Calculated properties

- CdZn2S3 (space group I-4m2), +0.75% biaxial strain in the (001) plane: PET-OMAD-S (machine-learned potential) strain energy 0.538 meV per atom, average in-plane stress (tensile positive) 0.547 GPa
- CaNPt (space group P4_2/mmc), +3% biaxial strain in the (110) plane: PET-MAD-S 1.6 (machine-learned potential) strain energy 8.677 meV per atom, average in-plane stress (tensile positive) 2.556 GPa
- wurtzite zinc(II) sulfide (space group P6_3mc), +1% biaxial strain in the (10-10) plane: DFT (PBEsol) strain energy 1.448 meV per atom, average in-plane stress (tensile positive) 1.388 GPa
- HgSTeZn (space group I2_12_12_1), +1.5% uniaxial strain along [001]: r2SCAN meta-GGA strain energy 0.660 meV per atom, uniaxial stress (+ tensile, − compressive) 0.533 GPa
- As2In7P2Sb3 (space group R3m), -2.4% uniaxial strain along [0001]: r2SCAN meta-GGA strain energy 4.791 meV per atom, uniaxial stress (+ tensile, − compressive) -2.073 GPa
- indium(II) oxide (space group I4/mmm), +2% biaxial strain in the (001) plane: DFT (PBEsol) strain energy 7.421 meV per atom, average in-plane stress (tensile positive) 3.293 GPa
- In4S2Te3Se (space group P1), -1% biaxial strain in the (010) plane: DFT (PBEsol) strain energy 0.752 meV per atom, average in-plane stress (tensile positive) -0.370 GPa
- lithium metastannate (space group Cmmm), +2.4% uniaxial strain along [100], other dimensions held: DFT (PBEsol) strain energy 4.859 meV per atom, uniaxial stress (+ tensile, − compressive) 5.951 GPa
- B2GaInN4 (space group Amm2), +2.4% uniaxial strain along [010]: r2SCAN meta-GGA strain energy 4.864 meV per atom, uniaxial stress (+ tensile, − compressive) 6.692 GPa
- manganese aluminum (space group Pm-3m), +1.6% biaxial strain in the (110) plane: MACE-MPA-0 (machine-learned potential) strain energy 4.698 meV per atom, average in-plane stress (tensile positive) 3.456 GPa
- NiAs-type titanium(II) selenide, +1% biaxial strain in the (11-20) plane: PET-MAD-S 1.6 (machine-learned potential) strain energy 2.461 meV per atom, average in-plane stress (tensile positive) 2.272 GPa
- rhombohedral graphite (carbon), -2.4% biaxial strain in the (0001) plane, other dimensions held: SCAN+rVV10 strain energy 43.97 meV per atom, average in-plane stress (tensile positive) -35.06 GPa